With DFT-HSE06, we obtain for a vacancy of La in hexagonal La2O3 (P-3m1) (charge 0, spin 1/2, about C1 symmetry, nucleus: La with 8 O at 2.32 to 2.91 Å, 2.84 Å from the atom with the most spin) (remark: a lower, rearranged state exists; the state is in doubt; the isotropic part lacks core polarization) a ¹³⁹La A-tensor principal component (smallest in magnitude) of -11.3 MHz, an intermediate-magnitude principal value of the ¹³⁹La hyperfine tensor of -16.3 MHz and a lanthanum-139 principal hyperfine constant Azz (largest in magnitude) of -21.9 MHz.